Computed values

r2SCAN+rVV10 gives the band of the symmetric C-H stretch of CH3 bonded to Si (3 modes per cell) at the reacting site before the step O-SiMe3* + Si2Cl6 → O-Si(SiCl3)Cl2* + SiMe3Cl (earlier: SiMe3(NMe2) binds at O-H and loses NMe2 as HNMe2; SiCl3 = trichlorosilyl) on α-cristobalite SiO2(101) with 4.9 single silanols per nm² (1.6 nm² cell) (remark: such values missed their lab check in r2SCAN+rVV10) an intensity-weighted centroid of the harmonic frequencies of 3008 1/cm, a Morse-estimated fundamental ν_01 of 2882 1/cm and a harmonic wavenumber with deuterium substituted for hydrogen of 2162 1/cm.